formula  space group  method  remark  net magnetic moment [μB/atom]
Tl2SeO3  P-3m1  r²SCAN+rVV10  -  0.00
NaTeF5  No. 8  PBEsol  -  0.00
HoCuP2  No. 129  r²SCAN  4f moments left out  0.00
Ge2SeS  No. 26  r²SCAN+D4  -  0.00
Y3Th5Ru8  No. 221  r²SCAN+rVV10  -  0.00
U3Si2  P4/mbm  r²SCAN  -  0.00
YB6  No. 221  PBE  -  0.00
Li2TiO3  No. 36  r²SCAN  -  0.00
NiAl3  No. 62  r²SCAN  -  0.00
NbCd3  No. 221  PBEsol  -  0.00
LiNbOCl4  No. 5  r²SCAN+rVV10  -  0.00
K4Zr6SbTe11  No. 6  r²SCAN  -  0.00
WC  Fm-3m  r²SCAN+rVV10  -  0.00
Sc2Ni  P-62m  r²SCAN  -  0.00
inverse perovskite Ba3SiO  -  r²SCAN  -  0.00
ilmenite NaBiO3  -  PBEsol  -  0.00
LuMgCu4  No. 216  r²SCAN  -  0.00
ScRh4In4  R-3m  r²SCAN  -  0.00
Ir2AlSi3  No. 224  r²SCAN  -  0.00
famatinite Cu3SbS4  -  r²SCAN+rVV10  -  0.00
VNi2Pt7  Pm  r²SCAN  the magnetic order is undecided  0.00
CsIr2Si2  Fddd  r²SCAN  -  0.00
ScInF6  No. 148  r²SCAN+rVV10  -  0.00
LuCl3  No. 63  r²SCAN+rVV10  -  0.00
NaPbI3  No. 156  r²SCAN+rVV10  -  0.00
PrPd2Ga  No. 62  r²SCAN  4f moments left out  0.00
LuPtGa  No. 62  r²SCAN  -  0.00
PdAsS  No. 198  r²SCAN  -  0.00
Ir2GaB  No. 38  r²SCAN  -  0.00
YScNi  No. 62  r²SCAN  -  0.00
CaNi2Zn3  No. 191  r²SCAN  -  0.00
ZrRhAs  No. 62  r²SCAN  -  0.00